First-principles data

Electrons in BiMg2AlO6 (R3) was studied in r²SCAN + spin-orbit coupling, where its Seebeck coefficient (1e+18 cm⁻³ doping, 600 K) equals -484 μV K⁻¹, its Seebeck coefficient (1e+19 cm⁻³ doping, 600 K) equals -290 μV K⁻¹ and its Seebeck coefficient (1e+20 cm⁻³ doping, 600 K) equals -121 μV K⁻¹.
Within r²SCAN + spin-orbit coupling, negative charge carriers (e⁻) in rock-salt ZnSe (remark: The undoped crystal's own electrons and holes change the coefficient by 10 μV/K or more up to 10²⁰ per cm³ at 300 K, up to 10²⁰ at 600 K and up to 10²¹ at 900 K, and the second set's often at heavier doping and lower temperature too. Those values, of which some even have their sign reversed, hang on the overlap, and on giving electrons and holes the same relaxation time. r2SCAN can close a real gap. HSE06 gives these bands no gap) is found to have a Seebeck coefficient (1e+18 cm⁻³ doping, 600 K) of 48 μV K⁻¹, a Seebeck coefficient (1e+19 cm⁻³ doping, 600 K) of 48 μV K⁻¹, a Seebeck coefficient (1e+20 cm⁻³ doping, 600 K) of 44 μV K⁻¹ and a Seebeck coefficient (1e+21 cm⁻³ doping, 600 K) of -18 μV K⁻¹.
Holes in NaAl(CO₃)(OH)₂ (Imma) was studied in HSE06 + spin-orbit coupling (remark: The holes are so heavy that they may hop rather than move in bands, which the calculation assumes), where its Seebeck coefficient (1e+18 cm⁻³ doping, 600 K) equals 812 μV K⁻¹, its Seebeck coefficient (1e+19 cm⁻³ doping, 600 K) equals 614 μV K⁻¹, its Seebeck coefficient (1e+20 cm⁻³ doping, 600 K) equals 415 μV K⁻¹ and its Seebeck coefficient (1e+21 cm⁻³ doping, 600 K) equals 216 μV K⁻¹.
Holes in La₂SiO₄(CN₂) (P1̄) was studied in HSE06 + spin-orbit coupling, where its Seebeck coefficient (1e+18 cm⁻³ doping, 600 K) equals 698 μV K⁻¹, its Seebeck coefficient (1e+19 cm⁻³ doping, 600 K) equals 499 μV K⁻¹, its Seebeck coefficient (1e+20 cm⁻³ doping, 600 K) equals 302 μV K⁻¹ and its Seebeck coefficient (1e+21 cm⁻³ doping, 600 K) equals 115 μV K⁻¹.
Negative charge carriers (e⁻) in calcium titanium sulfide CaTiS₃ (Pnma) was studied in HSE06 + spin-orbit coupling, where its Seebeck coefficient (1e+18 cm⁻³ doping, 600 K) equals -659 μV K⁻¹, its Seebeck coefficient (1e+19 cm⁻³ doping, 600 K) equals -461 μV K⁻¹, its Seebeck coefficient (1e+20 cm⁻³ doping, 600 K) equals -265 μV K⁻¹ and its Seebeck coefficient (1e+21 cm⁻³ doping, 600 K) equals -93 μV K⁻¹.
Holes in ordered Hg₀.₅Zn₀.₅Te (Cm) was studied in r²SCAN + spin-orbit coupling (remark: The undoped crystal's own electrons and holes change the coefficient by 10 μV/K or more up to 10¹⁸ per cm³ at 600 K and up to 10¹⁹ at 900 K, and the second set's often at heavier doping and lower temperature too. Those values, of which some even have their sign reversed, hang on the gap, and on giving electrons and holes the same relaxation time. r2SCAN usually makes a gap too narrow. HSE06 gives these bands a gap of 0.72 eV), where its Seebeck coefficient (1e+18 cm⁻³ doping, 600 K) equals 288 μV K⁻¹, its Seebeck coefficient (1e+19 cm⁻³ doping, 600 K) equals 327 μV K⁻¹, its Seebeck coefficient (1e+20 cm⁻³ doping, 600 K) equals 162 μV K⁻¹ and its Seebeck coefficient (1e+21 cm⁻³ doping, 600 K) equals 54 μV K⁻¹.
Holes in potassium lead chromium oxide K₂PbCr₂O₈ (R3̄m) was studied in r²SCAN + spin-orbit coupling (remark: The holes are so heavy that they may hop rather than move in bands, which the calculation assumes), where its Seebeck coefficient (1e+18 cm⁻³ doping, 600 K) equals 819 μV K⁻¹, its Seebeck coefficient (1e+19 cm⁻³ doping, 600 K) equals 621 μV K⁻¹, its Seebeck coefficient (1e+20 cm⁻³ doping, 600 K) equals 422 μV K⁻¹ and its Seebeck coefficient (1e+21 cm⁻³ doping, 600 K) equals 220 μV K⁻¹.
Holes in TiTa(PO4)3 (R3c) was studied in HSE06 + spin-orbit coupling (remark: The holes are so heavy that they may hop rather than move in bands, which the calculation assumes), where its Seebeck coefficient (1e+18 cm⁻³ doping, 600 K) equals 782 μV K⁻¹, its Seebeck coefficient (1e+19 cm⁻³ doping, 600 K) equals 584 μV K⁻¹, its Seebeck coefficient (1e+20 cm⁻³ doping, 600 K) equals 385 μV K⁻¹ and its Seebeck coefficient (1e+21 cm⁻³ doping, 600 K) equals 189 μV K⁻¹.